Calculated properties

- alpha-quartz silica (#154), complex formed by an aluminum-on-silicon substitution and a fluorine-on-oxygen substitution, charge +1, spin 1/2, about C1 symmetry, nucleus: O with 2 Si at 1.60 to 1.62 Å, 5.03 Å from the atom with the most spin: HSE06 (remark: HSE06, which gave the structure, may spread the hole too far) smallest-magnitude principal value of the ¹⁷O hyperfine tensor -1.07 MHz, ¹⁷O A-tensor eigenvalue of intermediate magnitude -1.33 MHz, principal component of A(¹⁷O) with the largest absolute value -10.9 MHz, core-polarization contribution to the ¹⁷O isotropic hyperfine coupling constant 2.60 MHz
- tetragonal ZrO2 in P42/nmc with non-compensating O vacancies at 3.12% of the O sites, clamped to the polar phase's (001) plane at 0% biaxial strain, in its own lowest orientation, Zr32O62 cell: r²SCAN+rVV10 volumetric mass density 6.004 g/cm^3, effective infrared-active mode frequency 203 cm⁻¹
- amorphous In-Ga-Zn-O (In:Ga:Zn = 1:3:6), O atom (bonded to 1 In and 3 Zn at 1.92 to 2.14 Å), defect-free, quenched sample 3: r2SCAN (remark: such values missed their lab check; a learned potential made the glass) ¹⁷O quadrupolar coupling constant C_Q -1.80 MHz, asymmetry parameter η of the electric field gradient tensor 0.85
- neutral Ag atom interacting with a neutral Bi atom in vacuum, lowest electronic state found, positive if the Bi end is positive: scalar-relativistic r²SCAN μ at 0.4 Å separation 2.96 D, μ at 0.45 Å separation 3.61 D, μ at 0.5 Å separation 3.21 D, μ at 0.6 Å separation 2.63 D, μ at 0.7 Å separation 1.49 D, μ at 0.8 Å separation 1.26 D
- amorphous gallium zinc oxide with an atomic Ga:Zn ratio of 5:1, O atom (bonded to 2 Ga and 1 Zn; 3.88 Å from the defect) at an O vacancy holding one H (charge -1; as H on metal; the missing O was bonded to 2 Ga and 2 Zn; nearest metals Ga at 1.4 Å, Ga at 1.7 Å, Ga at 2.1 Å, Ga at 3.0 Å and Ga at 3.6 Å): LAK on r²SCAN geometries (remark: such values missed their lab check; a learned potential made the glass; metals trap two of the electrons, and in HSE06 such forms are almost never as stable as charge +1; the sign means little, as η is near 1) ¹⁷O quadrupolar coupling constant C_Q -3.86 MHz
- perovskite-type BaTiO3 in which zirconium replaces 1 of the titanium atoms in 8 formula units, stress-free, space group R3m, pseudocubic axes a ≤ b ≤ c, single domain at 0 K and fixed strain: PBEsol (remark: the same calculation in r2SCAN+rVV10 missed its lab check; the cell is polar, so this may be a frozen ferroelectric's response) lowest principal value of the static dielectric constant κ 32.5, intermediate principal static relative permittivity 51.1, largest principal component of the total (electronic + ionic) static dielectric tensor 51.1
- gaseous Ti(OtBu), name: (tert-butoxo)titanium: binary-encounter-Bethe (BEB) theory on Hartree-Fock orbitals with an ωB97M-V threshold (remark: not checked against measurements; Hartree-Fock's electronic state may differ from DFT's; a ground state's spin is unsure) k_ion (Maxwellian electrons, kBT = 2 eV) 2.2e-15 m³/s, k_ion (Maxwellian electrons, kBT = 3 eV) 8.9e-15 m³/s, k_ion (Maxwellian electrons, kBT = 5 eV) 3.5e-14 m³/s, k_ion (Maxwellian electrons, kBT = 10 eV) 1.3e-13 m³/s
- gas-phase reaction Ir(MeCp)(chd) → Ir(MeCp) + chd, chd: 1,3-cyclohexadiene: ωB97M(2)//PBE0-D3(BJ) (remark: not checked against measurements) reaction enthalpy at 298 K 500.8 kJ/mol
- reaction Al(N(CH3)2)Br2* → AlBr2* + N(CH3)2* on Al/Sc-terminated Al3Sc(111): rev-vdW-DF2 (remark: this method missed its lab check) forward barrier Ea,fwd, referenced to the adsorbed reactant 0.78 eV, apparent activation barrier, referenced to the gas-phase reactant -1.29 eV
- Ru(CH3NC(CH3)NCH2)(Me-amd) adsorbed on Al-terminated RuAl(100), Me-amd: N,N'-dimethylacetamidinate: rev-vdW-DF2 (remark: this method missed its lab check) formation energy taking Ru(s), CH4(g), NH3(g) and H2(g) as the reference states 6.68 eV
- amorphous Al2O3 with 7.2 OH/nm², Mo(CO)6 adsorbed on a full inhibitor layer of butanoic acid (bound by nPrCOOH + OH* → C4H7O2* + H2O; 4.5 per nm²), less one molecule per cell,, 1.11 nm² cell: transition-state theory on ωB97M-V//r²SCAN+rVV10 (remark: not checked against measurements; one patch of a glass that a learned potential made; the reference layer relaxed to a lower form; the slab has a lower form; with estimated vibrations) Arrhenius Ea for molecular desorption at 250 °C 0.86 eV, log10[k_des,mol (s⁻¹)] at 150 °C 6.1, log10[k_des,mol (s⁻¹)] at 250 °C 8.1, log10[k_des,mol (s⁻¹)] at 350 °C 9.4
- the third transition state in the aqueous cleavage of the Ge-H bond of Ge(GeH3)(OH)2-H (a cluster model of germanium) by OH⁻, 3 further explicit waters, etchant at 1 mol/L, associative path; at this point: 2 H transfers: B3LYP-D4/C-PCM internuclear distance of the scissile Ge–H bond to the leaving group 3.792 Å, magnitude of the unstable-mode frequency 1323 cm⁻¹
- unsupported 6-cation-layer Hf0.5Zr0.5O2 (010) slab cleaved from the monoclinic P21/c phase, Hf and Zr in alternate planes, with 1 × (O replaced by NH) on each face per 27 Å² cell: r²SCAN+rVV10 (remark: not checked against measurements; sensitive to the arrangement of H) magnitude of the vacuum-level step across the film 0.01 eV, ionization energy shift with respect to the bare film (referenced to the bulk band edge, average of both faces) -1.13 eV
- hexagonal hafnium (#194), O bound to a monovacancy, vacancies in equilibrium, under 1 bar of O2, if no compound forms: RPBE on rescaled r²SCAN geometries (remark: not checked against measurements; a site further from the vacancy may bind it more; beyond the dilute limit, so only a formal value) log₁₀ solubility of O (O/host atomic ratio) at 100 °C 34.7, log₁₀ solubility of O (O/host atomic ratio) at 400 °C 17.5, log₁₀ solubility of O (O/host atomic ratio) at 800 °C 9.6
- an O vacancy near the interface of amorphous HfO2 on amorphous InGa3Zn2O8, 5.8 Å into the amorphous HfO2 from interface 1, total charge +2, reaction: H in the O vacancy + H on a nearby anion → the vacancy + H2: HSE06 + transition-state theory with a kT/h prefactor (remark: one path at one site in one model; not checked against measurements) order of magnitude, log10(k/s⁻¹), of the forward rate with zero-point vibrational energy correction at 125 °C 5.3, order of magnitude, log10(k/s⁻¹), of the forward rate with zero-point vibrational energy correction at 400 °C 8.6, log10 kr (s⁻¹, ZPE-corrected, T = 125 °C) 9.2, log10 kr (s⁻¹, ZPE-corrected, T = 400 °C) 10.9
- SiH4* → SiH3* + H* on Ru(10-15): rev-vdW-DF2 (remark: this method missed its lab check; it probably has a faster way to split; no saddle, as the path falls straight to the products; a reactant or product has no intact minimum) apparent activation energy along the proposed path, relative to the reactant in the gas phase -2.73 eV
- one N atom replacing one O atom in amorphous In-Ga oxide (In:Ga atomic ratio 1:1), at an O site originally bonded to Ga at 1.88 Å, Ga at 1.90 Å, In at 2.18 Å: HSE06 (remark: a learned potential made the glass; not checked against measurements, and a related check on crystals missed; the RPA puts such levels lower in energy; one site in one model; may include the glass's own relaxation) transition level (+/−) below Ec 0.65 eV
- hydrogenated amorphous carbon (a-C:H) with 36% H (modelled as C96H54), one He atom, at one cell's bottleneck, in a ring of 23 C atoms, centred 1.66 Å from the nearest atom of the undisturbed glass, closest contact He to H 1.74 Å: rev-vdW-DF2 on r²SCAN+rVV10 geometries (remark: not checked against measurements; the glass is a bond-switching model) permeation barrier (highest point on the lowest-barrier path through the glass, relative to the free gas) 0.56 eV, migration barrier from the lowest-energy site to the highest saddle point on the most favorable path through the glass 0.55 eV
- Al(NMe2)3 adsorbed on TiN(111), with a full layer of NH in the places of the next N, coverage 1.08 per nm², intact: rev-vdW-DF2 (remark: an idealized termination) min. d(Al–N), adsorbate Al to surface N 1.97 Å
- neutral Mn atom interacting with a neutral Pt atom in vacuum, lowest electronic state found, relative to the separate atoms: scalar-relativistic LDA (remark: not checked against measurements; lacks spin-orbit coupling, which matters here) E_int at R = 1.6 Å 2.927 eV, E_int at R = 1.8 Å -2.578 eV, E_int at R = 2 Å -4.424 eV
- monoclinic hafnium oxide, complex formed by a niobium-on-hafnium substitution and a missing oxygen atom, on the O site with 4 Hf neighbours at a mean 2.20 Å, net spin 1 μB at charge 0 and 2 μB at charge -1: HSE06 (remark: such barriers missed their lab check, and real ones can be far lower) classical activation energy for electron capture at charge 0, from the CC diagram 0.03 eV, Marcus barrier for electron capture in charge state 0 0.03 eV
- hexagonal titanium diboride (#191), diffusion of interstitial oxygen, at the highest saddle for diffusion in three dimensions, O next to 2 B: r2SCAN (remark: rough, from a coarse k-mesh) relaxation volume 12.9 Å^3
- amorphous In-Ga-Zn oxide (In:Ga:Zn = 1:1:4), Zn atom (bonded to 4 O; 3.78 Å from the defect) at an O vacancy holding one H (charge +1; as H on metal; the missing O was bonded to 1 Ga and 3 Zn; nearest metals Ga at 1.7 Å, Zn at 1.9 Å, Zn at 2.5 Å, Zn at 2.6 Å and Zn at 3.2 Å): r2SCAN (remark: not checked against measurements; a learned potential made the glass; includes a lasting rearrangement of the glass; without the cell's charged background, about 0.2 eV higher per unit of positive charge; with the core hole its sign may differ) initial-state contribution to the Zn 1s binding energy shift from the average over Zn atoms in the defect-free film -0.01 eV, Zn 1s binding energy shift in the initial-state approximation, relative to the same atom without the defect -0.16 eV
- substitutional Al impurity at a lattice site 4.5 Å beneath the (0001) surface of Ti: r²SCAN+rVV10 on rescaled rev-vdW-DF2 geometries (remark: the same calculation in rev-vdW-DF2 missed its lab check on pure metals; magnetic, but relaxed without spin) substitution energy E_sub (Al on the Ti site, elemental solid reference states) -1.08 eV